At the v2-sregTM level, B₆As₅Sb (space group Pm, no. 6) (remark: doubtful) shows an electron effective mass m* of 0.30 mₑ.

At the PBEsol level, Ca₂ScAgS₄ (space group P2/m, no. 10) (+2.4% [100] uniaxial strain, lateral dimensions fixed) shows an E(ε) − E(0) of 4.066 meV per atom and a uniaxial stress (+ tensile, − compressive) of 2.765 GPa.

At the HSE06 level, L12 PtCu₃ (biaxial ε_∥ = +1%, (110) plane) (remark: doubtful) shows a mean carrier speed at the Fermi energy of 8.433 10⁵ m/s.

According to PBEsol+U, CmO₂ (space group Fm-3m, no. 225) has a highest spin moment of any atom of 6.516 μB.

According to r2SCAN, Li₂CaAsP (space group I4mm, no. 107) has a density ρ of 2.944 g/cc, a ⟨d_NN⟩ of 2.582 Å, a lattice constant a of 4.121 Å, a unit-cell parameter c of 10.62 Å and an avg. NN distance at the Ca site (16 neighbors) of 3.254 Å.

According to r²SCAN+rVV10, Mo₂IrCo (space group P4/mmm, no. 123) has a calculated band-gap energy of 0.0 eV.

According to PET-OMAD-S (machine-learned potential), Ag₇Al (space group Fm-3m, no. 225) has a volume of 16 Å³ per atom.

According to PBEsol, Sr₂MnZnO₂SeS (space group P3m1, no. 156) has a volume of 20 Å³ per atom.